## tetragonal CsNaLi<sub>2</sub>Te<sub>2</sub> (P4mm, no. 99)
DFT-PBEsol results
static k value: 8.9